Calculated properties

Crystal, Symmetry, System, measured, Theory, Calculated band gap [eV]
SnPtS₂Se₂, C2/m, -0.8% [001] uniaxial strain, -, HSE06+D3(BJ), 0.94
Mo, Im3̄m, "+1.6% equibiaxial strain in (110), other strain components zero", "unstrained Mo (Im-3m): band gap = 0 eV (a metal, no gap)", PBEsol, 0.00
Ge₂SSe₃, Cm, "-3.6% equibiaxial strain in (001), other strain components zero", -, QSGW, 2.73
Sn6SiC, P3m1, +0.75% biaxial strain in the (0001) plane, -, PBEsol, 0.00
Mg₃ZnO₄, P4/mmm, "under uniaxial strain of -4.5% in the [100] direction, other dimensions fixed", -, r2SCAN, 3.48
Zr₂CuSn, P4/mmm, -, -, HSE06, 0.00
MoIr, P4/mmm, -, "MoIr (Pmma): band gap = 0 eV (a metal, no gap)", PBEsol+DMFT, 0.00
CsRbH₂Te₂, Pm, -, -, HSE06, 3.32
Ca₂CdO₃, P3̄m1, with the lattice vectors of Ca₂MgO₃, -, GW (G0W0@r2SCAN), 4.75
Zr₂WMo₃N₆, P312, -, -, HSE06, 0.00
Bi₂S₂Te, C2/m, -, -, HSE06+D3(BJ), 1.64
WCuAl2, I4/mmm, -, -, OFR2, 0.00